Computed values

r2SCAN with HSE06 band edges predicts that a Mn-on-Si substitution (Mn_Si) in orthorhombic C1 N4 Si2 (No. 41) (with chemical potentials relative to the elements of -1.38 eV for Mn and -2.98 eV for Si) (remark: a lower state may be missing; the host itself is unstable; the chemical potentials are unsure; an unsure finite-size correction; not checked against measurements) has a defect formation energy ΔH_D,q (q = +3, E_F = E_V) of 1.76 eV.
r2SCAN ΔSCF on r2SCAN+rVV10 geometries gives an I atom (bonded to In; accepting an H bond from O; one of 3 alike) of intact adsorbed InI3 on (101) surface of α-cristobalite SiO2 with a single-silanol density of 4.9 nm⁻² (coverage 0.61 per nm²) (remark: its lab check passed, but had no case like this) an I 3d5/2 binding energy (referenced to the vacuum level of the adsorbate-free surface, calibrated to one measured line) of 625.51 eV.
r2SCAN ΔSCF predicts that an O atom (neighbours Ga at 1.84 Å (which has 4 O), Zn at 1.91 Å (4 O), Zn at 2.02 Å (4 O); 3.53 Å from the defect) at an O vacancy holding one H (charge -1; as H on metal; the missing O was bonded to 4 Zn; nearest metals Zn at 1.6 Å, Zn at 1.8 Å, Zn at 1.8 Å, Zn at 2.5 Å and Zn at 3.4 Å) in amorphous GaZnO_x (Ga/Zn = 1/5) (remark: not checked against measurements; a learned potential made the glass; metals trap two of the electrons, and in HSE06 such forms are almost never as stable as charge +1; without the cell's charged background, about 0.2 eV higher per unit of positive charge) has an O 1s core-level binding energy shift relative to the O average in the defect-free film of -0.57 eV.
r2SCAN predicts that an O atom (bonded to 2 Ga and 1 Zn; 2.90 Å from the defect) at an O vacancy holding one H (charge -1; as H on metal; the missing O was bonded to 1 Ga and 3 Zn; nearest metals Zn at 1.5 Å, Ga at 1.7 Å, Zn at 2.0 Å, Zn at 2.3 Å and Ga at 3.4 Å) in In-Ga-Zn oxide (amorphous, 1:3:6 metal atomic ratio) (remark: such values missed their lab check; a learned potential made the glass; metals trap two of the electrons, and in HSE06 such forms are almost never as stable as charge +1) has a ¹⁷O NMR quadrupolar coupling parameter C_Q of 5.93 MHz and an EFG asymmetry parameter η of 0.41.